Simulation summary

Q: What does HSE06 (partly with r2SCAN force constants) + T-matrix and Boltzmann transport give for the point defect Li_C in β-silicon carbide (q = +3, Li relaxed off-site to a vacancy–interstitial-like geometry, no electron–phonon scattering, defect density 1e20 cm⁻³, T = 300 K, relaxation time approximation) (remark: the same calculation in r2SCAN missed its lab check on dopants that give free carriers; the defect's scattering is probably a little low; may not be converged in the phonon mesh; from a small supercell, whose images affect the defect strongly)?
A: The frequency at which the cumulative κL reaches 50% of its total is 2.0 THz and the phonon mean free path at 50% cumulative thermal conductivity is 2900 nm.